Simulation summary

formula, space group, method, magnetic moment [μ_B/atom]
orthorhombic Cs2CrTe2, "Ibam, #72", r²SCAN, 0.80
tetragonal BaAgGe3, "I4mm, #107", r²SCAN, 0.00
rhombohedral Rb2Si2C8O5, "R3, #146", r2SCAN+rVV10, 0.00
rhombohedral Fe3ScO6, "R3, #146", r²SCAN, 0.50